The reaction Mo(MeCp)(CO)2(NO) → Mo(MeCp)(CO)(NO)* + CO* (Mo(MeCp)(CO)2(NO) = dicarbonyl(methylcyclopentadienyl)(nitrosyl)molybdenum) at a full inhibitor layer of (dimethylamino)trimethylsilane (bound by SiMe3(NMe2) → SiC5H14N* + ½ H2; 2.0 per nm²) on bare W(110) (1.48 nm² cell, gas at 10 Pa) was studied in transition-state theory on r2SCAN+rVV10 (remark: not checked against measurements; from a constrained structure, not a true saddle; other bonds change too; the inhibitors move aside, over an unknown barrier; the top may be a constrained point on the way into the layer; with estimated vibrations), where its log10(k_rev/s⁻¹) at 250 °C equals -62.7.